WC-type TaN, Zr-on-Ta substitution (Zr_Ta) | r2SCAN meta-GGA (remark: a doubtful electronic state; not checked against measurements) | relaxation volume 3.2 Å³ | slope of the formation energy with tensile biaxial strain in the (001) plane -131 meV/% | slope of the formation energy with tensile strain under uniaxial stress along [100] -46 meV/%
Si0.5Ge0.5(100)-2×1 with one H saturating the dangling bond of each dimer atom, etch step (*Ge)(*GeH)(*Si)SiF + HF(g) → (*Ge)(*GeH)SiF2 + *SiH (HF breaking the Si-Si back bond), Si site with initial bond lengths Si–F 1.61 Å, Si–Si 2.36 Å, Si–Ge 2.40 and 2.46 Å, cleavage of the 2.36 Å bond, 1.22 nm² surface cell | r2SCAN+rVV10 (remark: one random arrangement of the alloy) | zero-point correction to the activation barrier (from the adsorbed state) -0.15 eV | zero-point correction to the transition-state energy (relative to the separated reactants) -0.08 eV | zero-point correction to the adsorption energy before reaction 0.07 eV | zero-point correction to the reaction energy (from the separated reactants to the product) 0.03 eV
P-4m2 phase of Si3Ge in which indium substitutes for 12.5% of the germanium atoms (1.5×10²¹ dopants per cm³), ordered alloy, periodically repeated neutral dopants, lattice constants fixed at the undoped r2SCAN values, no SOC | LAK on r2SCAN geometries (remark: not checked against measurements) | number of free holes per dopant 1
H interstitial in low-density amorphous InGaZnO4 (5.24 g/cm³), model 7 (168 atoms/cell) | HSE06 (relaxed in HSE06) (remark: a learned potential made the glass; the activation energy is too high, to judge by measurements) | long-range migration barrier from the deepest site (charge +1) 1.43 eV
the reaction Co(CO)* → Co* + CO* on Co/Si-terminated CoSi(100) precovered with 13.7 Si per nm², 1.17 nm² cell | r2SCAN+rVV10//rev-vdW-DF2 (remark: the same calculation in rev-vdW-DF2 missed its lab check on clean surfaces' barriers; the barrier may be too high, as the path starts above the reactants' lowest state; the saddle has no imaginary mode on a rigid slab; the slab's lower magnetic state isn't used) | activation barrier from the adsorbed reactant 1.77 eV
t-phase ZrO2 (P42/nmc) with 12.5% Al (cation-site basis) and 3.12% compensating O vacancies (O-site basis), unstressed, disorder represented by a single Zr28Al4O62 quasirandom cell | DFT-LDA (remark: not checked against measurements; the tetragonal cell is distorted, and is tetragonal only on average) | shortest edge of the pseudocubic cell 5.002 Å | middle edge of the pseudocubic cell 5.031 Å | longest edge of the pseudocubic cell 5.095 Å
reaction W((CH3)3CN)2* → W(CH3C(CH2)(CH3)N)((CH3)3CN)* + H* on Si-terminated tetragonal WSi2(112) | RPBE//rev-vdW-DF2 | activation barrier from the adsorbed reactant 1.61 eV
a-SiO2 with an OH site density of 4.1 sites/nm², reaction O-[C2H6ClSi]* + Ru(EtCp)2 → O-Ru(EtCp)* + [C2H6ClSi]EtCp (Ru(EtCp)2 = bis(ethylcyclopentadienyl)ruthenium) at a full inhibitor layer of dichlorodimethylsilane (bound by SiMe2Cl2 + H* → SiC2H6Cl* + HCl; 2.8 per nm²), 1.45 nm² supercell, gas pressure 10 Pa | transition-state theory on HSE06-D3(BJ)//r2SCAN+rVV10 (remark: not checked against measurements; from a constrained structure, not a true saddle; one patch of a glass that a learned potential made; the final products' energy is unknown; the slab has a lower form; with estimated vibrations) | log10 of the net rate per site in s⁻¹, ignoring competing reactions (150 °C) -58.1 | log10 of the net rate per site in s⁻¹, ignoring competing reactions (250 °C) -47.7 | log10 of the net rate per site in s⁻¹, ignoring competing reactions (350 °C) -40.5
clean Ru(0001), (cyclopentadienyl)trimethoxohafnium adsorbed, surface cell area 1.01 nm² | r2SCAN+rVV10 | molecular adsorption energy (negative if bound) -3.01 eV
the aqueous conversion of [Zr(H3SiO4)(OH)(H2O)6]²⁺ (dodecahedral, singlet, ligand bound by 1 O, protonated at O ×3) to [Zr(H3SiO4)(OH)(H2O)4]²⁺ (octahedral, singlet, ligand bound by 1 O, protonated at O ×3), balanced by liquid water; ligand, in any protonation state: silicate | PBE0-D3(BJ)/SMD//B3LYP-D4 with no outer waters (remark: not checked against measurements) | standard Gibbs energy change at 25 °C -17.6 kJ/mol
gaseous FeI2(CO), name: carbonyldiiodoiron | ωB97M-V//ωB97X-D3(BJ) | Fe 3d share of the extra electron's orbital in the relaxed anion 60 % | I 5p share of the extra electron's orbital in the relaxed anion 15 % | C 2p share of the extra electron's orbital in the relaxed anion 13 % | O 2p share of the extra electron's orbital in the relaxed anion 9 % | root-mean-square radius of the extra electron's orbital in the relaxed anion 1.8 Å
surface-fluorinated β-Ga2O3(010), 11.6 F nm⁻², ligand transfer F* + HCOOH → HCOO* + HF, which hands HCOO to a top Ga atom (originally bonded to 3 F and 2 O), 1.37 nm² supercell | rev-vdW-DF2//r2SCAN+rVV10 (remark: not checked against measurements; the surface is metastable, as it has a lower form) | adsorption energy before reaction (negative if bound) -1.42 eV | reaction energy (from the separated reactants to the adsorbed products, before desorption) -1.33 eV | reaction energy (from the separated reactants to the separated products, in the surface's lowest form found) -0.89 eV